formula & symmetry & system & theory & remark & result \\
\hline
zinc-blende AlP & F-43m & Cr on Al's site, charge +1, 2 unpaired electrons, no free-carrier scattering, 1e20 defects/cm³ & r2SCAN + T-matrix and Boltzmann transport & this method missed its lab check on dopants that give free carriers; leaves out scattering by the defect's spin or reorientation & lattice thermal conductivity at room temperature with defect scattering from the mass difference only 79.5 W/m·K \\
ZnTe & F-43m & C on Zn's site, neutral, 1e20 defects/cm³ & PBEsol (partly with r2SCAN force constants) + T-matrix and Boltzmann transport & the same calculation in r2SCAN missed its lab check; from a small supercell, whose images affect the defect strongly & lattice thermal conductivity at room temperature with defect scattering from the mass difference only 19.9 W/m·K; phonon thermal conductivity at room temperature with defect-induced force-constant changes but no mass difference 11.3 W/m·K \\
3C-SiC & F-43m & Ti on C's site, charge +1, 1 unpaired electron, Ti relaxed off the site, like an interstitial beside a vacancy, no free-carrier scattering, 1e20 defects/cm³ & PBEsol (partly with r2SCAN force constants) + T-matrix and Boltzmann transport & the same calculation in r2SCAN missed its lab check on dopants that give free carriers; leaves out scattering by the defect's spin or reorientation; may not be converged in the phonon mesh; from a small supercell, whose images affect the defect strongly; sensitive to a small gap between the defect's levels & lattice thermal conductivity at room temperature with defect scattering from the mass difference only 285 W/m·K \\
MgO (magnesium oxide) & Fm3̄m & Cᵢ, defects of charge +4 at 1 × 10²⁰ cm⁻³, no scattering by free electrons or holes & HSE06 (partly with r2SCAN force constants) + T-matrix and Boltzmann transport & the same calculation in r2SCAN missed its lab check on dopants that give free carriers; the defect's scattering is probably a little low & lattice thermal conductivity κL at room temperature with the defect modeled as a massless force-constant perturbation 33.5 W/m·K \\